formula & space group & system & theory & remark & result \\
\hline
tetragonal tin monoxide & P4/nmm & diffusion of interstitial Ta, triply positive & r2SCAN meta-GGA & r2SCAN's barrier changed by +0.70 eV from the smaller supercell to the larger, so it may not be converged in the cell's size & migration barrier within the (0 0 1) plane 1.97 eV \\
β-gallium oxide & C2/m & diffusion of interstitial S, net charge 0 & HSE06 hybrid DFT & - & migration energy barrier along the [0 1 0] direction 0.46 eV \\